Simulation summary

Sn$_{3}$Sb$_{2}$Te$_{6}$ (C2/m, No. 12), biaxial ε$_{∥}$ = +1.5%, (010) plane
functional: GGA-PBEsol
calculated band gap: 0.0 eV

Zr$_{3}$SiO$_{8}$ (Amm2, No. 38)
functional: HSE06@PBE
calculated band gap: 5.3 eV

Al$_{4}$PBi$_{2}$Sb (P3m1, No. 156)
functional: SevenNet-0 (machine-learned potential)
polycrystalline shear modulus in the Voigt-Reuss-Hill approximation: 16.13 GPa
E$_{VRH}$: 43.40 GPa
C$_{11}$: 63.08 GPa
C$_{12}$: 34.09 GPa
C$_{13}$: 36.61 GPa
C$_{33}$: 83.72 GPa

magnesium orthosilicate (I4/mmm, No. 139), at 5 gigapascals
functional: GGA-PBE
cell parameter a: 3.467 Å
unit-cell parameter c: 10.66 Å
crystal density: 3.645 g/cc
⟨d$_{NN}$⟩: 1.809 Å
distance from magnesium to the closest atom in its first coordination shell: 1.945 Å
largest Mg–ligand distance in the first coordination shell: 1.945 Å
lab value: Mg2SiO4 (olivine, Pnma) at ambient pressure: density = 3.217 g/cm³